{"compound": "α-ThSi2-type LaSi2", "space_group": "I41/amd", "method": "r²SCAN", "net magnetic moment [μB/atom]": 0.00}
{"compound": "BaGaSiH", "space_group": "P3m1", "method": "r²SCAN", "density [g/cm³]": 4.72, "energy above competing phases [meV/atom]": -10, "cohesive energy [eV/atom]": 3.50}
{"compound": "Mg2Pt5Ge (0 4 1) surface", "space_group": "Pbam", "method": "r²SCAN", "surface energy [J/m2]": 1.53}
{"compound": "CeIrCu", "space_group": "Imma", "method": "r²SCAN", "density [g/cm³]": 12.59, "energy above competing phases [meV/atom]": 32, "cohesive energy [eV/atom]": 5.54, "states at Fermi level [per eV per atom]": 0.81}
{"compound": "BaGd2NiO5", "space_group": "Immm", "method": "r²SCAN+U", "formation energy [eV/atom]": -3.06}
{"compound": "Ba16HfSn7S32", "space_group": "P1", "method": "r²SCAN+rVV10", "formation energy [eV/atom]": -1.77}
{"compound": "Mg3ZnSe4", "space_group": "Pmn21", "method": "HSE06", "theoretical least direct gap [eV]": 3.31, "density [g/cm³]": 3.69, "energy above competing phases [meV/atom]": 8}
{"compound": "Li3Zn2Ga9 (0 1 3) surface", "space_group": "Immm", "method": "RPBE", "remark": "relaxed again to a volume 9% larger than its try's", "adsorption energy of H by RPBE [eV]": 0.24, "adsorption energy of OH by RPBE [eV]": -0.68, "adsorption energy of H less that of OH by RPBE [eV]": 0.93}
{"compound": "Sr2Bi2Te5", "space_group": "P-3m1", "method": "r²SCAN+rVV10", "formation energy [eV/atom]": -1.02}
{"compound": "Sr2ZnAl (0 0 1) surface", "space_group": "Amm2", "method": "r²SCAN", "remark": "on the first side of (001), with the saddle 0.51 eV below the gas", "barrier to splitting gaseous N2 in r2SCAN [eV]": 0.00}
{"compound": "Ni3RuSi2", "space_group": "Pmc21", "method": "r²SCAN", "shear modulus [GPa]": 85, "Young's modulus [GPa]": 228}
{"compound": "Pb7MgAl16Te32", "space_group": "I422", "method": "HSEsol", "density [g/cm³]": 5.78}